When V(SO4)2Cl (space group C2/m, No. 12) is calculated with r2SCAN+rVV10, the m(V) is 0.85 μ_B and the m(Cl) is 0.82 μ_B.

When V2NiPt5 (space group Pbam, No. 55) is calculated with r2SCAN, the m(V) is 1.65 μ_B and the m(Ni) is -0.66 μ_B.

We ran r2SCAN on Ca2YCu (space group P4mm, No. 99) and found that its m(Y) is 0.06 μ_B.

When NiFe2Ti3(PO4)6 (space group P1, No. 1) is calculated with r2SCAN+U, the m(Ni) is -1.73 μ_B.

When RbSrVBr6 (space group P-31c, No. 163) is calculated with r2SCAN+U+rVV10, the m(V) is 1.86 μ_B.

When Ti8FeRh3 (space group P4/mmm, No. 123) is calculated with r2SCAN, the m(Fe) is 0.89 μ_B.

When Li2CeCoH8 (space group P-3m1) is calculated with r2SCAN, the m(Ce) is 0.95 μ_B.

We ran r2SCAN on K3AgF7 (space group Cm, No. 8) and found that its m(Ag) is 0.37 μ_B.